First-principles data

Formula	System	Method	Remark	Result
GaN(0001) with 75% of a monolayer of Cl, counted per top Ga atom	one impact of a neutral 15 eV Ar atom, incident at 90° to the surface plane, undeflected path 1.42 Å from Cl and 0.16 Å from Ga, respectively 1.8 Å above and 0.1 Å below the highest host atom, depth positive below that atom, target temperature 0 K	r²SCAN molecular dynamics	one trajectory, not a mean	lattice kinetic energy of the slab at time 46.4 fs 4.51 eV; lattice kinetic energy of the slab at time 63.1 fs 7.13 eV; lattice kinetic energy of the slab at time 127.7 fs 4.75 eV; lattice kinetic energy of the slab at time 150.1 fs 5.88 eV; lattice kinetic energy of the slab at time 169.8 fs 5.37 eV; lattice kinetic energy of the slab at time 209.1 fs 5.20 eV
bare TiN(100)	one impact of a neutral 25 eV Kr atom, incident along the normal, on a line that passes 1.08 Å from N at the top and 1.12 Å from Ti 0.2 Å below the top, slab at 0 K, depths below the host's highest atom, negative above it	r²SCAN molecular dynamics	one trajectory, not a mean	lattice kinetic energy of the slab at time 51.3 fs 8.44 eV; lattice kinetic energy of the slab at time 92.9 fs 5.73 eV; lattice kinetic energy of the slab at time 157.5 fs 7.76 eV; lattice kinetic energy of the slab at time 174.3 fs 8.62 eV; lattice kinetic energy of the slab at time 190.5 fs 7.03 eV; lattice kinetic energy of the slab at time 219 fs 6.19 eV
clean Si(100)-p(2×2) asymmetric-dimer surface after addition of 13.5 F/nm²	one impact of a neutral 15 eV Ar atom, incidence angle 0° from the normal, aiming point displaced 0.1 Å from the centre of the widest gap between the outermost atoms, closest approach of the incident line 1.44 Å to F 0.5 Å down and 0.89 Å to Si 3.5 Å down from the top, substrate temperature 0 K, depths taken below the uppermost host atom, with negative values above it	r²SCAN molecular dynamics	one trajectory, not a mean	lattice kinetic energy of the slab at time 51.2 fs 2.78 eV; lattice kinetic energy of the slab at time 62.1 fs 2.20 eV; lattice kinetic energy of the slab at time 67.8 fs 2.51 eV; lattice kinetic energy of the slab at time 94.8 fs 4.09 eV; lattice kinetic energy of the slab at time 184.8 fs 6.97 eV; lattice kinetic energy of the slab at time 247.8 fs 6.62 eV
HfO2(-111) (monoclinic, clean surface)	one impact of a neutral 25 eV N atom, normal impact, in-plane distance from the aim point 0.80 Å for O (depth 1.2 Å) and 1.59 Å for Hf (depth 1.2 Å), sample at 0 K, depths referenced to the topmost host atom, negative outward	r²SCAN molecular dynamics	the total energy wasn't well conserved; one trajectory, not a mean	lattice kinetic energy of the slab at time 18.6 fs 1.98 eV; lattice kinetic energy of the slab at time 23.1 fs 8.22 eV; lattice kinetic energy of the slab at time 64.1 fs 6.29 eV; lattice kinetic energy of the slab at time 130.4 fs 11.60 eV; lattice kinetic energy of the slab at time 230.6 fs 11.24 eV; lattice kinetic energy of the slab at time 373.3 fs 8.51 eV
α-quartz (SiO2) (0001) with 9.7 geminal silanols per nm² and 2.8 per nm² of added HF	one impact of a neutral 25 eV Ar atom, incident along the normal, on a line that passes 1.49 Å from H 2.4 Å above the top and 1.65 Å from O 1.6 Å above the top, slab at 0 K, depths below the host's highest atom, negative above it	r²SCAN molecular dynamics	the total energy wasn't well conserved; one trajectory, not a mean	lattice kinetic energy of the slab at time 345.2 fs 7.07 eV; lattice kinetic energy of the slab at time 385.7 fs 5.10 eV
single-layer MoS2 nanosheet	one impact of a neutral 25 eV Kr atom, incident at 90° to the surface plane, undeflected path 1.44 Å from one S and 1.89 Å from a second, both in the topmost layer, target temperature 0 K, depth increasing inward from the highest host atom	r²SCAN molecular dynamics	one trajectory, not a mean	lattice kinetic energy of the slab at time 1.3 fs 0.00 eV; lattice kinetic energy of the slab at time 9.8 fs 0.00 eV; lattice kinetic energy of the slab at time 18.5 fs 0.02 eV; lattice kinetic energy of the slab at time 27.4 fs 0.33 eV; lattice kinetic energy of the slab at time 37.6 fs 2.28 eV; lattice kinetic energy of the slab at time 54.3 fs 4.66 eV